First-principles data

Within r2SCAN on r2SCAN+rVV10 geometries, a Ta atom (bonded to 5 Cl, and to O of the surface) of intact adsorbed TaCl5 on β-Si3N4(0001) termination carrying 6.0 OH + 6.0 NH per nm² (areal coverage of 0.67 per square nanometer) (remark: the surface is metastable, as it has a lower form; a bond of the surface opens; less sure, as electrons probably drifted into a level that the hole pulls down) is found to have a final-state Bader charge of Ta, including the core-hole charge of 2.35 e and a Bader electrons gained by the adsorbate upon core-hole creation (overestimates the charge transfer) of 0.30. Within r2SCAN on r2SCAN+rVV10 geometries, a surface Ta atom (bonded to 10 Ta, and to 2 C and 2 O of the adsorbate; level with the adsorbate-free surface's top heavy atom; one of 2 alike) beside intact adsorbed Mo(CO)6 on pristine Ta(110) (areal coverage of 0.81 per square nanometer) is found to have a ground-state partial charge on Ta from Bader analysis of 0.72 e and a final-state Bader charge of Ta, including the core-hole charge of 0.01 e.